Calculated properties

When the reaction CHCC* → CH* + C2* on Ni(111) is calculated with rev-vdW-DF2 (remark: this method missed its lab check), the activation barrier from the adsorbed reactant is 1.14 eV.
When a phosphorus substitutional on oxygen in sapphire (Al2O3) (net magnetization 1 μB (q = +2), 0 μB (q = +1), metastable geometry for q = +1) is calculated with HSE06 + one-dimensional multiphonon theory (remark: one charge is never the lowest (negative U); from an extrapolated curve; depends on where the coupling is taken; such values missed their lab check badly, and real capture can be far faster), the direct multiphonon capture cross-section at 300 K (hole capture at charge +1) is 3e-22 cm², the direct multiphonon capture cross-section at 150 K (hole capture at charge +1) is 1.9e-23 cm², the direct multiphonon capture cross-section at 450 K (hole capture at charge +1) is 1.9e-21 cm², the direct multiphonon capture coefficient at 300 K (hole capture at charge +1) is 2.4e-15 cm³/s and the activation energy of the capture cross-section near 300 K (hole capture at charge +1) is 0.11 eV.
We ran ωB97M-V//r2SCAN+rVV10 on the reaction Si2H6(g) + H* → SiH3* + SiH4(g) (exchange with a surface group; the molecule's Si atom gives one of its own H atoms to the leaving group, and takes the surface's) at a surface Si atom on hydrogen-terminated Si(110) surface (1.25 nm² simulation cell) (remark: not checked against measurements) and found that its adsorption energy before reaction (negative if bound) is -0.28 eV, its reaction energy (from the separated reactants to the separated products) is -0.25 eV, its reaction energy (from the separated reactants to the adsorbed products, before desorption) is -0.45 eV and its desorption energy of the gaseous product is 0.20 eV.
We ran ωB97M-V//ωB97X-D3(BJ) on the gas-phase abstraction reaction of NbF5 with CH3 to give NbF4 and CH3F (remark: this method missed its lab check on transition metals' reaction enthalpies) and found that its reaction enthalpy at 298 K is 41.5 kJ/mol, its Gibbs energy of reaction at 100 °C and 1 bar is 33.9 kJ/mol, its Gibbs energy of reaction at 200 °C and 1 bar is 32.2 kJ/mol, its Gibbs energy of reaction at 300 °C and 1 bar is 30.8 kJ/mol and its Gibbs energy of reaction at 400 °C and 1 bar is 29.6 kJ/mol.
We ran r²SCAN on a Ga atom (bonded to 4 O; 3.19 Å from the defect) at interstitial H (charge -1; as a hydroxyl; nearest metals Ga at 2.4 Å, Ga at 2.5 Å, In at 2.6 Å, Ga at 2.7 Å and In at 2.9 Å) in a-InGaZnO (In:Ga:Zn = 1:4:1) (remark: such values missed their lab check; a learned potential made the glass; metals trap two of the electrons, and in HSE06 such forms are almost never as stable as charge +1; includes a lasting rearrangement of the glass) and found that its quadrupole coupling C_Q of ⁷¹Ga is 10.1 MHz and its field-gradient asymmetry η is 0.68.
When a shorted capacitor of wurtzite Al0.67Sc0.33N (0001) between Ta-ended TaN(111) electrodes (8 cation planes thick, ordered alloy with zigzag chains of the rarer cation, rock-salt TaN strained to fit the film, abrupt single-domain model, planes counted from the interface that the polarization points away from) is calculated with r2SCAN+rVV10 (remark: not checked against measurements; the electrode is strained by up to 5.4%), the out-of-plane polar cation-anion offset in cation plane 1 is 0.46 Å, the out-of-plane polar cation-anion offset in cation plane 2 is 0.48 Å, the out-of-plane polar cation-anion offset in cation plane 3 is 0.47 Å, the out-of-plane polar cation-anion offset in cation plane 4 is 0.47 Å, the out-of-plane polar cation-anion offset in cation plane 5 is 0.48 Å and the out-of-plane polar cation-anion offset in cation plane 6 is 0.48 Å.
We ran ωB97M-V//ωB97X-D3(BJ) on the gas-phase dissociation SiCl2(OH)2⁻ → SiCl2(OH) + OH⁻ (remark: not checked against measurements) and found that its dissociation energy at 0 K is 4.07 eV.
When the etch step (*N)2(*NH)SiF + H2(g) → (*N)2SiHF···*NH2 (H2 adding across the Si-N back bond (to *NH)) on β-Si3N4 (0001) slab with 6.0 surface NH2 and 6.0 surface NH per square nanometer (in-plane supercell area: 1.50 nm2) is calculated with r2SCAN+rVV10, the Si-H distance at the transition state (a bond that the reaction forms) is 1.87 Å, the N-H distance at the transition state (a bond that the reaction forms) is 1.19 Å, the H-H distance at the transition state (a bond that the reaction breaks) is 1.11 Å and the lower bound on the transition state's imaginary frequency is 1197 cm-1.
We ran HSE06 ΔSCF on r2SCAN+rVV10 geometries on a surface Al atom (bonded to 3 N, and to C of the adsorbate; 0.1 Å above the adsorbate-free surface's top heavy atom) beside intact adsorbed C2H4 on bare AlN(10-10) (coverage 1.08 per nm²) (remark: its lab check passed, but had no case like this) and found that its core-level Al 2p3/2 binding-energy shift (relative to the substrate's own line) is 0.09 eV.
We ran DD-RSH-CAM on a manganese substitutional on yttrium in monoclinic YAl3N4 (Cm, #8) (alloy with an ordered atomic arrangement) (remark: the carriers may be the host's own; a charge may not be stable; a further charge may be stable; this method missed its lab check) and found that its highest stable charge is 3 e.
We ran ωB97X-D3(BJ) on gaseous SiCl3(NiPr2)⁺ (doublet, cation of: trichloro(diisopropylamino)silane) and found that its Hirshfeld charge on the Si atom is 0.42 e, its Hirshfeld charge on each Cl atom is 0.00 e, its Hirshfeld charge on the diisopropylamido ligand is 0.61 e, its Hirshfeld spin population on the Si atom is 0.03, its Hirshfeld spin population on each Cl atom is 0.00 and its Hirshfeld spin population on the diisopropylamido ligand is 0.92.
When LaPd2Ge2 (I4/mmm) is calculated with r²SCAN, the lattice constant a is 4.387 Å and the lattice constant c is 10.122 Å. In the lab, it shows a = 4.338, c = 10.063 Å (CeAl2Ga2 type).
When an O atom (neighbours Ga at 1.80 Å (which has 3 O), Zn at 1.93 Å (4 O), Zn at 1.95 Å (4 O); 2.88 Å from the defect) at an O vacancy holding two H (charge 0; as two H on metals; the missing O was bonded to 2 Ga and 1 Zn; nearest metals Ga at 1.7 Å, Ga at 1.9 Å, Zn at 3.4 Å, In at 3.9 Å and Ga at 4.1 Å) in a-InGaZnO4 at a low density of 5.24 g/cm³ is calculated with HSE06 on r2SCAN geometries (remark: such values missed their lab check; a learned potential made the glass), the quadrupole coupling C_Q of ¹⁷O is -5.11 MHz and the field-gradient asymmetry η is 0.83.
We ran RPBE//r2SCAN+rVV10 on the etch step (*O)3SiF + HF(g) + iPrOH(g) → (*O)2SiF2 + *OH + CH3(CH(CH3)(OH))(g) (HF breaking the Si-O back bond, with iPrOH as the proton's relay) on α-cristobalite SiO2(101) surface with 4.9 single silanols/nm² (lateral cell size: 1.63 nm²) (remark: r2SCAN+rVV10 missed its lab check on barriers; a higher saddle may lie on the way; a lower path may exist) and found that its activation barrier (from the adsorbed state) is 1.86 eV, its transition-state energy (relative to the separated reactants) is 1.41 eV and its reverse barrier (from the adsorbed products) is 0.97 eV.
We ran r2SCAN+rVV10 on an O vacancy near the interface of amorphous HfO2 on amorphous InGaZnO4 (2.6 Å into the amorphous InGaZnO4 from interface 2, total charge 0, reaction: the O vacancy + H2 → 2 H on its cations) (remark: one path at one site in one model; not checked against measurements) and found that its forward barrier is 0.51 eV, its reverse barrier is 1.06 eV and its reaction energy (final less initial state) is -0.55 eV.
When a tungsten substitutional on tin in rutile SnO2 (q = +2, defect density 1×10²⁰ cm⁻³, without phonon-carrier scattering) is calculated with HSE06 (partly with r2SCAN force constants) + T-matrix and Boltzmann transport (remark: the same calculation in r2SCAN missed its lab check on dopants that give free carriers; the defect's scattering is probably a little low; the change in the bonds probably reaches beyond the atoms calculated), the mean phonon-defect scattering rate from the force-constant change alone (1.5 THz) is 1.2 ns⁻¹, the mean phonon-defect scattering rate from the force-constant change alone (2 THz) is 13 ns⁻¹, the mean phonon-defect scattering rate from the force-constant change alone (3 THz) is 63 ns⁻¹, the mean phonon-defect scattering rate from the force-constant change alone (4 THz) is 69 ns⁻¹, the mean phonon-defect scattering rate from the force-constant change alone (6 THz) is 64 ns⁻¹ and the mean phonon-defect scattering rate from the force-constant change alone (8 THz) is 110 ns⁻¹.
We ran HSE06 on cubic LiAg2Al (Fm-3m, #225) (remark: not checked against measurements) and found that its product ρλ of resistivity and mean free path (constant mean free path) is 8.73 ×10⁻¹⁶ Ω m².
We ran BEEF-vdW on rev-vdW-DF2 geometries on an ordered monolayer of the thiol C11H24S (R-SH → RS* + H*, R = undecyl, H* on a surface anion) on bare m-HfO2(-111) surface (packing density 2.29 molecules/nm², 1 per supercell) (remark: not checked against measurements) and found that its reaction energy per molecule (from the uncoated surface and the gas, negative if favourable) is -1.77 eV.
We ran scalar-relativistic r2SCAN on an isolated pair of neutral Sr and Te atoms (lowest electronic state found, spin-unrestricted) (remark: spin-contaminated, so the true ground state's may differ) and found that its net number of unpaired spins (0.45 Å apart) is 0.00.
When gaseous [CuBr]2 (name: copper monobromide dimer) is calculated with ωB97M-V//ωB97X-D3(BJ), the vertical ionization energy is 9.16 eV.
We ran HSE06 on r2SCAN geometries on a Zn atom (bonded to 4 O; to 5 O without the defect; 3.06 Å from the defect) at interstitial H (charge +1; as a hydroxyl; nearest metals Zn at 2.3 Å, Ga at 2.4 Å, Zn at 2.9 Å, Zn at 3.0 Å and In at 3.0 Å) in amorphous In-Ga-Zn oxide (In:Ga:Zn = 2:1:1) (remark: such values missed their lab check; a learned potential made the glass; the structure isn't a minimum in HSE06) and found that its quadrupole coupling C_Q of ⁶⁷Zn is -15.1 MHz.
We ran r2SCAN-D4//ωB97X-D3(BJ) on gaseous AlH2Me (name: dihydrido(methyl)aluminium) (remark: this method's mean absolute error is over its lab check's limit) and found that its vertical ionization energy is 10.23 eV.
When anatase-phase TiO2 in which 1 Nd and 1 Ta replace Ti atoms in a cell of 8 formula units (lowest-energy config. found, stress σ = 0, s.g. P1) is calculated with PBEsol (remark: not checked against measurements), the lowest zone-center optical phonon (24-atom cell, no LO-TO splitting) is 43 cm-1 and the highest zone-center optical phonon (24-atom cell, no LO-TO splitting) is 914 cm-1.
When gaseous CHFCl (name: chlorofluoromethyl radical) is calculated with ωB97M-V//ωB97X-D3(BJ), the C 2p share of the orbital emptied by vertical ionization is 57 %, the Cl 3p share of the orbital emptied by vertical ionization is 21 %, the F 2p share of the orbital emptied by vertical ionization is 12 %, the C 2s share of the orbital emptied by vertical ionization is 5 %, the share of the orbital emptied by vertical ionization that lies outside the free atoms' occupied shells is 4 % and the root-mean-square radius of the orbital emptied by vertical ionization is 1.4 Å.